Compound, Symmetry, Functional, Remark, Formation enthalpy [eV per atom], measured
SnGe7, P-4m2, AM05, doubtful: it includes the strain energy of another functional's geometry, 0.03, -
VCuF6, #148, DFT-r2SCAN, -, -2.62, -
AlSe2, P-3m1, SevenNet-0 (machine-learned potential), doubtful: it includes the strain energy of another functional's geometry, -0.50, -
Pt3NiCo2, #156, MACE-MPA-0 (machine-learned potential), -, 0.00, -
B6As5Sb, #6, DFT-PBEsol, -, 0.07, -
BiPt6Sc, #123, DFT-PBEsol, -, -0.53, -
Al4In3As6Sb, #44, r2SCAN+rVV10, doubtful: it includes the strain energy of another functional's geometry, -0.43, -
Zn3Ir5, #65, MACE-MPA-0 (machine-learned potential), -, -0.02, -
MgGeIn2O5, #156, r2SCAN+rVV10, -, -1.71, -
AgSbTe2, #65, DFT-HSE06, -, -0.03, "AgSbTe2 (Fm-3m): formation enthalpy = -44.5 kJ/mol, or -0.115 eV/atom (298 K, EMF)"
Ru2CaSrO6, #123, WC, doubtful: it includes the strain energy of another functional's geometry, -1.81, -
ZrLaSbO6, #149, DFT-PBEsol, -, -2.78, -